Rb2ZrCl2Br4 in C2/m
functional: LDA
remark: doubtful: it includes the strain energy of another functional's geometry
formation energy from the elements: -1.99 eV per atom

LiCdAs in P6_3mc
functional: r2SCAN
formation energy from the elements: -0.54 eV per atom

In5AlAs6 in P-4m2
functional: LDA
formation energy from the elements: -0.25 eV per atom

In5AlN3P3 in P3m1
functional: PBEsol
formation energy from the elements: -0.08 eV per atom

Hf2BSe in R3m
functional: PBEsol
formation energy from the elements: -1.05 eV per atom

IrPdCuAl in F-43m
functional: LDA
formation energy from the elements: -0.52 eV per atom

Fe3AlNi2 in P3m1
functional: PBEsol
remark: doubtful
formation energy from the elements: -0.05 eV per atom

CdAs2PbO6 in R3
functional: PBEsol
formation energy from the elements: -1.07 eV per atom

Au2HgSiS4 in I-42m
functional: r2SCAN
formation energy from the elements: -0.24 eV per atom

WVSiGe3 in Amm2
functional: HSE06
remark: doubtful: it includes the strain energy of another functional's geometry
formation energy from the elements: -0.12 eV per atom

Hf2TiSnSe8 in C2/m
functional: PET-OMAD-S (machine-learned potential)
remark: doubtful: it includes the strain energy of another functional's geometry
formation energy from the elements: -1.00 eV per atom

Rb2MoCl4Br2 in I4/mmm
functional: r2SCAN
formation energy from the elements: -1.64 eV per atom

ordered AlAs0.6Sb0.4 in I-4m2
functional: r2SCAN
formation energy from the elements: -0.46 eV per atom

Sn2Ge3Se6 in C2
functional: AM05
remark: doubtful: it includes the strain energy of another functional's geometry
formation energy from the elements: -0.27 eV per atom

CuAgHgGeSe3Te in P1
functional: r2SCAN
formation energy from the elements: -0.23 eV per atom

Hf2SnS3Te3 in P3m1
functional: vdW-DF-cx
remark: doubtful: it includes the strain energy of another functional's geometry
formation energy from the elements: -0.90 eV per atom

Sb2S2Se in R-3m
functional: r²SCAN+rVV10+SOC
formation energy from the elements: -0.27 eV per atom

InGa3BSb5 in R3m
functional: r2SCAN
formation energy from the elements: 0.01 eV per atom

Ta3Pd in Cmmm
functional: HSE06
remark: doubtful: it includes the strain energy of another functional's geometry
formation energy from the elements: -0.21 eV per atom

HfSnS4 in P-3m1
functional: LDA
formation energy from the elements: -1.11 eV per atom

ZnCdHgO3 in P1
functional: MACE-MPA-0+D3(BJ) (machine-learned potential)
formation energy from the elements: -1.01 eV per atom

ordered Sr0.5Ba0.5Al in Amm2
functional: mBEEF
formation energy from the elements: -0.21 eV per atom

AuAlTe2 in I-42d
functional: SevenNet-l3i5 (machine-learned potential)
formation energy from the elements: -0.34 eV per atom

Sc2HfNbGe2 in P-4m2
functional: LDA+SOC
remark: doubtful: it includes the strain energy of another functional's geometry
formation energy from the elements: -0.69 eV per atom